{"compound": "AgPd2La2", "space_group": "P4/mbm", "method": "r²SCAN", "reflectivity at 450 nm [%]": 40, "reflectivity at 550 nm [%]": 49, "reflectivity at 633 nm [%]": 55, "reflectivity at 650 nm [%]": 56}
{"compound": "Sn2Pd3Ca", "space_group": "P6/mmm", "method": "r²SCAN", "reflectivity at 450 nm [%]": 46, "reflectivity at 550 nm [%]": 44, "reflectivity at 633 nm [%]": 59, "reflectivity at 650 nm [%]": 59}
{"compound": "Fe2ZnGa", "space_group": "P4/mmm", "method": "r²SCAN", "reflectivity at 450 nm [%]": 48, "reflectivity at 550 nm [%]": 48, "reflectivity at 633 nm [%]": 50, "reflectivity at 650 nm [%]": 50}
{"compound": "CuPd3Sr2Si4", "space_group": "P-4m2", "method": "r²SCAN", "reflectivity at 450 nm [%]": 48, "reflectivity at 550 nm [%]": 65, "reflectivity at 633 nm [%]": 71, "reflectivity at 650 nm [%]": 72}
{"compound": "CuPd2Zr2", "space_group": "P4/mbm", "method": "r²SCAN", "reflectivity at 450 nm [%]": 48, "reflectivity at 550 nm [%]": 50, "reflectivity at 633 nm [%]": 51, "reflectivity at 650 nm [%]": 52}
{"compound": "Pd3Pt2Ag", "space_group": "P4/mmm", "method": "r²SCAN", "reflectivity at 450 nm [%]": 64, "reflectivity at 550 nm [%]": 69, "reflectivity at 633 nm [%]": 72, "reflectivity at 650 nm [%]": 73}
{"compound": "InCu4Zr", "space_group": "F-43m", "method": "r²SCAN", "reflectivity at 450 nm [%]": 57, "reflectivity at 550 nm [%]": 70, "reflectivity at 633 nm [%]": 71, "reflectivity at 650 nm [%]": 71}
{"compound": "Ga5Ru2Sr", "space_group": "Immm", "method": "r²SCAN", "reflectivity at 450 nm [%]": 48, "reflectivity at 550 nm [%]": 55, "reflectivity at 633 nm [%]": 59, "reflectivity at 650 nm [%]": 60}
{"compound": "AlCu4Y2Ge3", "space_group": "P-4m2", "method": "r²SCAN", "reflectivity at 450 nm [%]": 50, "reflectivity at 550 nm [%]": 51, "reflectivity at 633 nm [%]": 49, "reflectivity at 650 nm [%]": 49}
{"compound": "AlWRu2", "space_group": "P4/mmm", "method": "r²SCAN", "reflectivity at 450 nm [%]": 52, "reflectivity at 550 nm [%]": 52, "reflectivity at 633 nm [%]": 56, "reflectivity at 650 nm [%]": 57}
{"compound": "Ag2SbS3", "space_group": "Imm2", "method": "r²SCAN+rVV10", "reflectivity at 450 nm [%]": 28, "reflectivity at 550 nm [%]": 24, "reflectivity at 633 nm [%]": 28, "reflectivity at 650 nm [%]": 29}
{"compound": "CoHf2", "space_group": "Pnma", "method": "r²SCAN", "reflectivity at 450 nm [%]": 53, "reflectivity at 550 nm [%]": 49, "reflectivity at 633 nm [%]": 51, "reflectivity at 650 nm [%]": 53}
{"compound": "Na2B29", "space_group": "Imm2", "method": "r²SCAN", "reflectivity at 450 nm [%]": 26, "reflectivity at 550 nm [%]": 25, "reflectivity at 633 nm [%]": 24, "reflectivity at 650 nm [%]": 24}
{"compound": "Ba2Pt4BiSb3", "space_group": "P-4m2", "method": "r²SCAN+rVV10", "reflectivity at 450 nm [%]": 36, "reflectivity at 550 nm [%]": 49, "reflectivity at 633 nm [%]": 53, "reflectivity at 650 nm [%]": 53}
{"compound": "AuPtMg", "space_group": "Cmcm", "method": "r²SCAN", "reflectivity at 450 nm [%]": 53, "reflectivity at 550 nm [%]": 61, "reflectivity at 633 nm [%]": 64, "reflectivity at 650 nm [%]": 64}
{"compound": "Au2YBaSb2", "space_group": "P-3m1", "method": "r²SCAN+rVV10", "reflectivity at 450 nm [%]": 43, "reflectivity at 550 nm [%]": 51, "reflectivity at 633 nm [%]": 54, "reflectivity at 650 nm [%]": 53}
{"compound": "Zn4Ag2Y", "space_group": "I4/mmm", "method": "r²SCAN", "reflectivity at 450 nm [%]": 55, "reflectivity at 550 nm [%]": 56, "reflectivity at 633 nm [%]": 57, "reflectivity at 650 nm [%]": 58}
{"compound": "Sn4ZnRh", "space_group": "I4/mcm", "method": "r²SCAN", "reflectivity at 450 nm [%]": 63, "reflectivity at 550 nm [%]": 67, "reflectivity at 633 nm [%]": 64, "reflectivity at 650 nm [%]": 64}
{"compound": "Ti4MoFe3", "space_group": "P4/mmm", "method": "r²SCAN", "reflectivity at 450 nm [%]": 58, "reflectivity at 550 nm [%]": 59, "reflectivity at 633 nm [%]": 61, "reflectivity at 650 nm [%]": 60}
{"compound": "IrZn8Ga2", "space_group": "C2/m", "method": "r²SCAN", "reflectivity at 450 nm [%]": 63, "reflectivity at 550 nm [%]": 60, "reflectivity at 633 nm [%]": 60, "reflectivity at 650 nm [%]": 59}
{"compound": "VAsP", "space_group": "C2/m", "method": "r²SCAN", "reflectivity at 450 nm [%]": 51, "reflectivity at 550 nm [%]": 51, "reflectivity at 633 nm [%]": 48, "reflectivity at 650 nm [%]": 48}
{"compound": "Ba2IrGa", "space_group": "R3m", "method": "r²SCAN+rVV10", "reflectivity at 450 nm [%]": 46, "reflectivity at 550 nm [%]": 46, "reflectivity at 633 nm [%]": 44, "reflectivity at 650 nm [%]": 45}
{"compound": "Sn3La4Sr2O2", "space_group": "I4/mmm", "method": "r²SCAN", "reflectivity at 450 nm [%]": 43, "reflectivity at 550 nm [%]": 40, "reflectivity at 633 nm [%]": 37, "reflectivity at 650 nm [%]": 37}
{"compound": "Au2RbCs4H", "space_group": "C2/m", "method": "r²SCAN", "reflectivity at 450 nm [%]": 7, "reflectivity at 550 nm [%]": 6, "reflectivity at 633 nm [%]": 13, "reflectivity at 650 nm [%]": 14}